First-principles data

PBE run on LuTaO4 (P2/c) finished: mean distance from the Lu site to its 8 nearest neighbours = 2.454 Å
PBE run on Lu2TaNbO8 (C2) finished: mean distance from the Lu site to its 8 nearest neighbours = 2.321 Å